Calculated properties

[PBE0-D3(BJ)//ωB97X-D3(BJ)] gas-phase dissociative electron attachment e⁻ + SnH2(NMe2) → SnH2 + NMe2⁻ (remark: not checked against measurements): thermodynamic threshold energy at 0 K = 1.20 eV
[HSE06] low quartz (silica), Re on the Si site, total magnetization (μB): 4 for q = -1, 3 for q = -2, metastable minimum for q = -2 (remark: the spin is unsure; one vibration describes it poorly; such barriers missed their lab check, and real ones can be far lower): classical e⁻ capture barrier (CCD curve crossing, q_initial = -1) = 0.27 eV
[r²SCAN] low-density non-crystalline InGaZnO4 (mass density 5.53 g/cm³), H atom (neighbours Ga at 1.65 Å (which has 3 O), Zn at 1.75 Å (3 O); nearest O at 2.69 and 2.75 Å; H at 2.27 Å) at an O vacancy holding two H (charge +1; as two H on metals; the missing O was bonded to 2 In, 1 Ga and 1 Zn; nearest metals Ga at 1.7 Å, Zn at 2.0 Å, In at 2.6 Å, In at 2.9 Å and Ga at 3.1 Å) (remark: a learned potential made the glass; the structure isn't a minimum in HSE06; this form is never the stable one in HSE06): s-orbital spin population in the atom's PAW sphere = 0.010 electrons
[r²SCAN] molybdenum (space group No. 229), uniaxial tension along [100] superimposed on a constant hydrostatic pressure of 8 GPa, other stress components relaxed, stress and strain relative to the hydrostatic state: frequency of the softest non-translational phonon mode in a small supercell under 12.5% tensile strain (negative values denote imaginary modes) = 2.00 THz